DFT results

* Bi4Ta2O11 [P-1], Se substituting for O (site 4 of 11), 1 in 22: MVS calculated max. energy gap near EF 2.992 eV, calculated gap between the highest occupied and lowest unoccupied levels 2.992 eV
* tetragonal Sr2Pd4AuGa3 [P-4m2]: PET-MAD-S 1.6 (machine-learned potential) Voigt–Reuss–Hill shear modulus 16.87 GPa, E_VRH 47.50 GPa, stiffness matrix element C11 113.2 GPa, stiffness matrix element C12 53.71 GPa, stiffness matrix element C13 84.13 GPa, stiffness matrix element C33 121.6 GPa
* rhombohedral ordered Rb2Se0.5Te0.5 [R-3m]: hybrid DFT (HSE06) calculated smallest direct gap 2.657 eV
* Ag5Cu3 [I4mm], (100) surface, 9.9 Å film: r²SCAN+SOC (remark: doubtful: it includes the strain energy of another functional's geometry) γ_surf 1.14 J/m²